First-principles data

amorphous InGaZnO4 of low density (5.24 g/cm³), 11 O atoms (those within 4 Å of the defect) at an O vacancy holding two H (charge 0; as two H on metals; the missing O was bonded to 2 Ga and 1 Zn; nearest metals Zn at 1.7 Å, Ga at 2.0 Å, Ga at 2.7 Å, Zn at 2.8 Å and Zn at 3.5 Å) by DFT (r2SCAN) (remark: not checked against measurements; a learned potential made the glass; includes a lasting rearrangement of the glass) => average defect-induced change in the initial-state O 1s binding energy of the same atoms 0.08 eV